Simulation summary

compound	symmetry	system	functional	remark	result	measured
fluorite CaF2	-	-	DFT-PBE	-	softest optical mode frequency at q = 0 (negative if unstable) 229.6 1/cm; ε_∞ (isotropic average) 2.256; directionally averaged long-wavelength refractive index 1.502; Δn (n_e − n_o) 0.000	electronic permittivity 2.06 (fluorite, at optical frequencies), refractive index 1.4339 (fluorite, at 589 nm); CaF2 (Fm-3m): size of the birefringence 0.0025 (evaporated film, from columnar microstructure, optic axis normal to film)
Ga2PAs	C2	on the lattice of In2PAs	GFN1-xTB (tight binding)	-	softest optical mode frequency at q = 0 (negative if unstable) 69.11 1/cm	-
half-Heusler LaPtBi	-	-	LAK	-	softest optical mode frequency at q = 0 (negative if unstable) 64.29 1/cm	-
BiSbTe3	-	ultrathin sheet, biaxially strained in plane by +6%	PET-OMAD-S (machine-learned potential)	-	softest optical mode frequency at q = 0 (negative if unstable) 40.53 1/cm	-
Sr2N	#166	+2.4% uniaxial deformation along [0001], cell otherwise fixed	WC	-	softest optical mode frequency at q = 0 (negative if unstable) 106.0 1/cm	-
HfNb2CN2	#156	-	SevenNet-0 (machine-learned potential)	-	softest optical mode frequency at q = 0 (negative if unstable) 90.75 1/cm	-
Ni2NBr	#187	-	SevenNet-0 (machine-learned potential)	-	softest optical mode frequency at q = 0 (negative if unstable) -76.47 1/cm	-
GaB3N2P2	#44	-	MACE-MPA-0+D3(BJ) (machine-learned potential)	doubtful: it relaxed to a cell whose proportions differ from the given one's by over 8%	softest optical mode frequency at q = 0 (negative if unstable) 34.05 1/cm	-
RbLi3O2	P-3m1	-	DFT-PBE	-	softest optical mode frequency at q = 0 (negative if unstable) -56.07 1/cm	-
cubic PdS2	-	-	PET-OMAD-S (machine-learned potential)	-	softest optical mode frequency at q = 0 (negative if unstable) 87.57 1/cm	-
InAlAsSb	#25	uniaxial strain ε = +2.4% along [001]	MACE-MPA-0+D3(BJ) (machine-learned potential)	-	softest optical mode frequency at q = 0 (negative if unstable) 53.04 1/cm	-
CaMg2Bi2	#164	-	DFT-PBEsol	-	softest optical mode frequency at q = 0 (negative if unstable) 57.57 1/cm	-
BN	#187	-	DFT (LDA)	-	softest optical mode frequency at q = 0 (negative if unstable) 55.35 1/cm	-
SbI3	-	ultrathin sheet	PW91	-	softest optical mode frequency at q = 0 (negative if unstable) 28.17 1/cm	-
L10 TiGa	-	uniaxial strain ε = +1.2% along [001]	MACE-MPA-0 (machine-learned potential)	-	softest optical mode frequency at q = 0 (negative if unstable) 157.9 1/cm	-
HfOs	Pm-3m	+2% biaxial strain in the (111) plane	DFT-PBE	-	softest optical mode frequency at q = 0 (negative if unstable) 134.9 1/cm	-
PbHgSe2	-	ultrathin sheet	DFT (r2SCAN)	-	softest optical mode frequency at q = 0 (negative if unstable) 11.14 1/cm	-
Ta2O5	#65	uniaxial strain ε = -1.5% along [100]	DFT-PBE	-	softest optical mode frequency at q = 0 (negative if unstable) -30.56 1/cm; ε_∞ (isotropic average) 5.435; directionally averaged long-wavelength refractive index 2.331	unstrained Ta2O5 (phase not stated): electronic permittivity 4.84 (refractive index squared), refractive index 2.24 (single crystal, at 514.5 nm)
ordered Sc0.5Ga0.5N	#123	-	DFT-PBEsol	-	softest optical mode frequency at q = 0 (negative if unstable) 104.4 1/cm	-
1T-GeSe2	-	cell parameters taken from SnSe2	optB88-vdW	-	softest optical mode frequency at q = 0 (negative if unstable) 89.49 1/cm	-
InTe	P63/mmc	on the lattice of InSe	DFT (LDA)	-	softest optical mode frequency at q = 0 (negative if unstable) 17.42 1/cm	-
WC-type NbN	#187	(11-20) in-plane biaxial strain of -0.75%	DFT-PBE	-	softest optical mode frequency at q = 0 (negative if unstable) 513.3 1/cm	-
GaAl2	P-3m1	+2.4% biaxial strain in the (0001) plane, other dimensions held	PET-OMat-S (machine-learned potential)	-	softest optical mode frequency at q = 0 (negative if unstable) 56.57 1/cm	-
CsGeBrCl2	#123	-	PET-OMat-S (machine-learned potential)	-	softest optical mode frequency at q = 0 (negative if unstable) -157.1 1/cm	-